As1 Be2 Li2 P1 in No. 187 / N12 / mean electron mass 0.22 electron masses
Al1 Ga1 Sc1 in No. 194, constrained to the MgScGa lattice / hybrid DFT (HSE06) / density of states within about 0.2 eV of the Fermi level 0.564 states/eV per atom
K2NaAlF6 in Fm-3m / DFT-PBEsol / lowest optical phonon at the zone centre (negative if imaginary) 33.51 cm⁻¹
Ca2 Cl1 N2 in No. 15 / DFT-PBEsol / density of states within about 0.2 eV of the Fermi level 0.387 states/eV per atom / shear modulus (Hill average) 28.72 GPa / Young's modulus (Hill average) 73.55 GPa / Poisson's ratio (Hill average) 0.280 / longitudinal speed of sound in a polycrystal 5.689 km/s / transverse speed of sound in a polycrystal 3.143 km/s
Hf2 Sc9 Zr1 in No. 71 / hybrid DFT (HSE06) / calculated band gap 0.00 eV
In2CoNiSb2 in R3m, -0.5% biaxial strain in the (10-10) plane / DFT (r2SCAN) (remark: without LO-TO splitting) / top optical phonon 201 cm⁻¹
C1 Hf1 Ru1 in No. 189 / DFT-PBEsol / elastic constant C33 451.6 GPa / elastic constant C44 158.6 GPa / Poisson's ratio (Hill average) 0.277 / longitudinal speed of sound in a polycrystal 5.966 km/s / transverse speed of sound in a polycrystal 3.315 km/s / elastic Debye temperature 477.9 K
Nb1 Ni2 Zn3 in No. 123 / AM05 / volume 12.8 Å³ per atom
Ag2 Au1 Zn1 in No. 123 / DFT (LDA) / density of states within about 0.2 eV of the Fermi level 0.288 states/eV per atom / mean Fermi velocity 11.17 10⁵ m/s
Ac1 K1 Se1 Te1 in No. 160 / PET-OMat-S (machine-learned potential) / energy of formation -1.65 eV per atom
Ba1 O3 Zn2 in No. 71 / DFT (r2SCAN) / calculated band gap 2.08 eV
Ge2 Pb3 Si2 Sn1 in No. 5 / DFT-PBEsol / energy of formation 0.26 eV per atom
Nb1 S2 in No. 136, under 2.5 GPa / SevenNet-0 (machine-learned potential) / volume 20.3 Å³ per atom
Cr1 Pt4 V1 in No. 47, under uniaxial strain of -3% in the [010] direction / DFT-PBEsol / density of states within about 0.2 eV of the Fermi level 0.780 states/eV per atom / spin polarisation near the Fermi level 11.81 % / largest spin moment on one atom 1.140 μB / energy relative to the unstrained cell 9.262 meV/atom / uniaxial stress, positive in tension -6.870 GPa
Cu2HgSiSSe3 in Cm / DFT-PBEsol / energy of formation -0.32 eV per atom
Ag1 Al6 Cu1 Ni4 in No. 12 / MS1 / volume 12.6 Å³ per atom